Crystal, Symmetry, Case, Method, Remark, Theoretical bandgap energy [eV]
Co3Fe, P63/mmc, -, PBEsol+SOC, -, 0.0
cubic TiRuRhAl, F4̄3m, -, HSE03, -, 0.4
monoclinic C₄H₇BrINTe₂, Cc, pressure: 6 GPa, DD-r2SCANH, -, 2.5
tetragonal Ti₃FePdNi₃, P4mm, lattice fixed to that of Mn₃FePdNi₃, DFT-HSE06, -, 0.0
C10H6Se2, P-1, -, PBEsol+D3, -, 2.4
Hg2Pb3SnS6, P3m1, -, DFT-PBEsol, doubtful: the gap is so narrow that the bands may be crossed or inverted, 0.1
monoclinic Mg₄MnCd₃S₄Te₄, Cm, "+4.5% strain along the [010] axis, no transverse cell relaxation", TPSSh, -, 2.1
rhombohedral calcium hexafluorosilicate (CaSiF₆), R3̄, -, DFT (LDA), -, 7.3